hydrogen-covered silicon (001)-2×1 surface with its in-plane lattice parameter changed by −1.5%, neutral Pb atom on Si's site, 2.29 nm² cell | r2SCAN+rVV10 | mean Pb–host bond length with Pb in the top atomic layer: 2.63 Å | bond length averaged over all bonds from a second-atomic-layer Pb atom to the host lattice: 2.60 Å | average Pb–host bond length, third atomic layer, between dimer rows: 2.58 Å | mean bond length of Pb to its host neighbors in the third layer below a dimer row: 2.58 Å | average length of the Pb–host bonds in the fourth atomic layer, in the trough between dimer rows: 2.58 Å | mean Pb–host bond length in the fourth atomic layer (under a dimer row): 2.54 Å